Calculated properties

We ran HSE on NaAu2Cl3 (I4/mmm, #139) (remark: doubtful: it relaxed to a cell whose proportions differ from the given one's by over 8%) and found that its lowest optical-branch frequency at the BZ center (negative for an imaginary mode) is -94.77 1/cm.

When Tl2CdZnF6 (P4/mmm, #123) (+1.2% isotropic strain within the (001) plane) is calculated with r²SCAN, the lowest optical-branch frequency at the BZ center (negative for an imaginary mode) is 21.84 1/cm, the average high-frequency dielectric constant is 3.123, the directionally averaged long-wavelength refractive index is 1.767 and the birefringence Δn (ne − no) is 0.009.